DFT results

crystal, case, theory, remark, result
gaseous MoF(NH2), name: amidofluoromolybdenum, r2SCAN-D4//ωB97X-D3(BJ), not checked against measurements, first vertical ionization energy 8.15 eV; adiabatic IP 7.63 eV; vertical electron affinity 0.43 eV
gaseous RuCpMe(CO)2, name: dicarbonyl(cyclopentadienyl)(methyl)ruthenium, B2GP-PLYP-D3(BJ)//ωB97X-D3(BJ), not checked against measurements; an electronic state is unsure, first vertical ionization energy 8.44 eV
gaseous Ru(CO)3(tBu-dad), "name: tricarbonyl(1,4-di-tert-butyl-1,4-diazabutadiene)ruthenium", r2SCAN-D4//ωB97X-D3(BJ), not checked against measurements, first vertical ionization energy 6.44 eV; adiabatic IP 6.29 eV; vertical electron affinity 0.67 eV; adiabatic electron affinity (EA_a) 1.24 eV; vertical detachment energy (VDE) of the anion 1.53 eV
gaseous ZnMe(NCO), name: (isocyanato)(methyl)zinc, ωB97M-V//ωB97X-D3(BJ), not checked against measurements, first vertical ionization energy 10.45 eV; adiabatic IP 10.22 eV; adiabatic electron affinity (EA_a) 0.22 eV; vertical detachment energy (VDE) of the anion 1.30 eV
gaseous N(OH), name: hydroxonitrogen, CCSD(T)//ωB97X-D3(BJ), not checked against measurements, first vertical ionization energy 10.28 eV; adiabatic IP 9.76 eV
gaseous B(OMe)2, name: dimethoxoboron, r2SCAN-D4//ωB97X-D3(BJ), not checked against measurements, first vertical ionization energy 7.97 eV; adiabatic IP 6.19 eV; vertical electron affinity -0.02 eV; adiabatic electron affinity (EA_a) 0.27 eV; vertical detachment energy (VDE) of the anion 0.59 eV
gaseous BCl2(NMe3), name: dichloro(trimethylamine)boron, r2SCAN-D4//ωB97X-D3(BJ), not checked against measurements, first vertical ionization energy 6.47 eV; adiabatic IP 5.31 eV; adiabatic electron affinity (optimised anion fragmented but still loosely held together) -0.10 eV; VDE of the anionic complex of weakly interacting fragments 2.03 eV
gaseous TaH2, name: tantalum dihydride, PBE0-D3(BJ)//ωB97X-D3(BJ), not checked against measurements; a ground state's spin is unsure, first vertical ionization energy 7.56 eV; adiabatic IP 7.46 eV; adiabatic electron affinity (EA_a) 0.79 eV
gaseous Hdmamp, name: 1-dimethylamino-2-methyl-2-propanol, ωB97M-V//ωB97X-D3(BJ), -, first vertical ionization energy 8.52 eV; adiabatic IP 7.44 eV
gaseous TiCpF2, name: (cyclopentadienyl)difluorotitanium, r2SCAN-D4//ωB97X-D3(BJ), not checked against measurements, first vertical ionization energy 7.62 eV; adiabatic IP 7.52 eV; vertical electron affinity 0.26 eV
gaseous Ir(CO)3, name: tricarbonyliridium, PBE0-D3(BJ)//ωB97X-D3(BJ), not checked against measurements, first vertical ionization energy 8.08 eV; adiabatic IP 7.77 eV; vertical electron affinity 1.90 eV; adiabatic electron affinity (EA_a) 2.59 eV; vertical detachment energy (VDE) of the anion 3.34 eV
gaseous WSF4, name: tetrafluorosulfidotungsten, PBE0-D3(BJ)//ωB97X-D3(BJ), not checked against measurements, first vertical ionization energy 11.63 eV; adiabatic IP 10.96 eV; vertical electron affinity 1.88 eV; adiabatic electron affinity (EA_a) 2.28 eV; vertical detachment energy (VDE) of the anion 2.83 eV
gaseous SiF3O, name: trifluorosiloxy radical, r2SCAN-D4//ωB97X-D3(BJ), not checked against measurements, first vertical ionization energy 13.23 eV; vertical electron affinity 3.53 eV; adiabatic electron affinity (EA_a) 4.29 eV; vertical detachment energy (VDE) of the anion 5.00 eV
gaseous YS, name: yttrium monosulfide, r2SCAN-D4//ωB97X-D3(BJ), not checked against measurements, first vertical ionization energy 6.26 eV; adiabatic IP 6.26 eV; vertical electron affinity 1.32 eV; adiabatic electron affinity (EA_a) 1.37 eV; vertical detachment energy (VDE) of the anion 1.39 eV
gaseous Zr(SH), name: (sulfanyl)zirconium, ωB97M-V//ωB97X-D3(BJ), not checked against measurements; a ground state's spin is unsure; the neutral has a lower form, first vertical ionization energy 6.41 eV; adiabatic IP 6.30 eV; vertical electron affinity 1.06 eV
gaseous HfCl(OEt), name: chloro(ethoxo)hafnium, B2GP-PLYP-D3(BJ)//ωB97X-D3(BJ), not checked against measurements; the spin-orbit correction may lower a closed shell slightly too much, first vertical ionization energy 7.22 eV; adiabatic IP 6.73 eV; vertical electron affinity 0.52 eV; adiabatic electron affinity (EA_a) 0.68 eV
gaseous SiMe3(OiPr), name: isopropoxytrimethylsilane, B2GP-PLYP-D3(BJ)//ωB97X-D3(BJ), not checked against measurements, first vertical ionization energy 9.68 eV; adiabatic IP 9.04 eV
gaseous H2O, name: water, CCSD(T)//ωB97X-D3(BJ), -, first vertical ionization energy 12.71 eV
gaseous YCl2Br, name: bromodichloroyttrium, r2SCAN-D4//ωB97X-D3(BJ), not checked against measurements, first vertical ionization energy 10.33 eV; adiabatic IP 9.96 eV; vertical electron affinity 1.54 eV; adiabatic electron affinity (EA_a) 1.64 eV; vertical detachment energy (VDE) of the anion 1.76 eV
gaseous SiCl3(NHMe), name: trichloro(methylamino)silane, B2GP-PLYP-D3(BJ)//ωB97X-D3(BJ), not checked against measurements, first vertical ionization energy 9.81 eV; adiabatic IP 9.16 eV; adiabatic electron affinity (EA_a) 0.25 eV; vertical detachment energy (VDE) of the anion 2.47 eV
gaseous FeO(OH)2, name: dihydroxooxoiron, CCSD(T)//ωB97X-D3(BJ), not checked against measurements, first vertical ionization energy 10.38 eV; vertical electron affinity 2.21 eV; adiabatic electron affinity (EA_a) 2.74 eV; vertical detachment energy (VDE) of the anion 3.47 eV
gaseous InMeI, name: iodo(methyl)indium, r2SCAN-D4//ωB97X-D3(BJ), not checked against measurements, first vertical ionization energy 7.58 eV; adiabatic IP 6.76 eV; adiabatic electron affinity (EA_a) 2.12 eV
gaseous AsH(iPr), name: hydrido(isopropyl)arsenic, PBE0-D3(BJ)//ωB97X-D3(BJ), not checked against measurements, first vertical ionization energy 8.39 eV; adiabatic IE with rearrangement upon ionization 7.73 eV; vertical electron affinity 0.88 eV; adiabatic electron affinity (EA_a) 0.97 eV; vertical detachment energy (VDE) of the anion 0.96 eV
gaseous Rh(allyl)(CO)2, name: (allyl)dicarbonylrhodium, PBE0-D3(BJ)//ωB97X-D3(BJ), not checked against measurements, first vertical ionization energy 8.03 eV; adiabatic IP 7.88 eV; adiabatic electron affinity (EA_a) 0.45 eV; vertical detachment energy (VDE) of the anion 1.07 eV